DFT results

1. wurtzite AlN (P63mc), Ge on Al's site next to Mg on Al's site, charge 0, atom: Mg with 4 N at 2.01 to 2.05 Å, part of the defect: PBEsol ΔSCF on r2SCAN geometries (remark: such values missed their lab check, which had only other elements; the frozen core may make Mg's shifts 10 to 20% too large) Mg 2p core-level shift with respect to Mg_Al in the -1 charge state 0.54 eV
2. GaP (gallium(III) phosphide), hydrogen–magnesium complex (H_i–Mg_Ga), charge 0, atom: Mg with 1 H at 1.94 Å and 3 P at 2.39 to 2.42 Å, part of the defect: HSE06 ΔSCF on r2SCAN geometries (remark: such values missed their lab check, which had only other elements; one k-point can split like atoms by about 0.3 eV; the frozen core may make Mg's shifts 10 to 20% too large) Mg 2p core-level shift with respect to Mg_Ga in the -1 charge state 0.99 eV
3. hexagonal boron nitride, vacancy–magnesium complex (V_B–Mg_B), at the measured lattice, charge -2, atom: Mg with 4 N at 1.89 to 2.47 Å, part of the defect: r2SCAN ΔSCF (remark: such values missed their lab check, which had only other elements; the frozen core may make Mg's shifts 10 to 20% too large) Mg 2p core-level shift with respect to Mg_B in the -1 charge state 0.06 eV, initial-state contribution to the Mg 2p core-level shift relative to substitutional Mg on the B site in charge state -1 0.00 eV, final-state relaxation contribution to the Mg 2p BE shift (reference: Mg on the B sublattice at charge -1) 0.06 eV